Within optB86b-vdW, a bilayer of GaSe-type GaInSe2 (Se-Ga-In-Se from the bottom) in AbbA CaaC stacking (stacking listed bottom to top, anions in uppercase) (remark: not checked against measurements) is found to have an out-of-plane potential difference (top minus bottom, in vacuum) of -386.6 mV, an interlayer shear mode (SM) frequency for rigid layers of 12.6 cm⁻¹ and a wavenumber of the rigid-layer breathing mode of 23.8 cm⁻¹.
Within HSE06-D3(BJ) on r²SCAN+rVV10 geometries, a bilayer of GaSe-type GaInS2 (S-In-Ga-S from the bottom) on HfSe2 in AbC AbbA stacking (stacking notation starts at the bottom, capitals mark anions, common in-plane lattice imposed on the layers) (remark: not checked against measurements) is found to have an out-of-plane potential difference (top minus bottom, in vacuum) of 391.2 mV.
the SnSSe-on-GaSe heterobilayer in the AbbA CbA stacking, SnSSe planes Se-Sn-S bottom to top (stacking notation starts at the bottom, capitals mark anions, common in-plane lattice imposed on the layers) was studied in optB86b-vdW (remark: not checked against measurements), where its out-of-plane potential difference (top minus bottom, in vacuum) equals -399.7 mV, its interlayer shear mode (SM) frequency for rigid layers equals 15.5 cm⁻¹ and its wavenumber of the rigid-layer breathing mode equals 26.4 cm⁻¹.
a bilayer of BiTeI (Te-Bi-I from the bottom) midway between AbC AbC and AbC BcA stacking (stacking listed bottom to top, anions in uppercase) was studied in HSE06-D3(BJ) on r²SCAN+rVV10 geometries (remark: not checked against measurements), where its out-of-plane potential difference (top minus bottom, in vacuum) equals -899.4 mV.